When an In atom (with a share of the trapped electrons; neighbours O at 2.09, 2.14 and 2.18 Å; nearest metal In at 2.90 Å; 3.9 Å from the defect) at an O vacancy holding one H (charge -1; as H on metal; the missing O was bonded to 2 Ga and 1 Zn; nearest metals Ga at 1.8 Å, Ga at 1.9 Å, Zn at 2.4 Å, Zn at 3.1 Å and Zn at 3.3 Å) in low-density amorphous structure of InGaZnO4 at 5.24 grams per cubic centimetre is calculated with r²SCAN (remark: not checked against measurements; a learned potential made the glass; metals trap two of the electrons, and in HSE06 such forms are almost never as stable as charge +1; without the cell's charged background, about 0.2 eV higher per unit of positive charge; with the core hole its sign may differ), the initial-state In 1s binding energy relative to the average for indium in the defect-free film is -0.04 eV and the initial-state In 1s core-level binding energy shift relative to the same atom in the defect-free structure is 0.35 eV.